DFT results

Crystal  Space group  Theory  Result  measured
monoclinic PrKSiSe₄  P2₁, monoclinic  r2SCAN meta-GGA  crystal density 4.22 g/cm³; E_compound − E_competing phases -43 meV per atom  PrKSiSe4 (phase not stated): density = 4.357 g/cm³ (single crystal, monoclinic, calculated from X-ray cell)
SrPbGeO4  P212121  r2SCAN meta-GGA  crystal density 6.54 g/cm³; E_compound − E_competing phases -17 meV per atom; cohesive energy 5.01 eV/atom  -
monoclinic ordered Sc₂Se₂.₅S₀.₅  C2/m, monoclinic  r2SCAN+rVV10  crystal density 4.31 g/cm³; E_compound − E_competing phases 90 meV per atom; cohesive energy 5.27 eV/atom; total density of states (TDOS) at EF 0.06 per eV per atom  -
tetragonal AlAgGeSe₄  I-4, tetragonal  r2SCAN+rVV10  crystal density 5.00 g/cm³; E_compound − E_competing phases -8 meV per atom; cohesive energy 3.66 eV/atom  -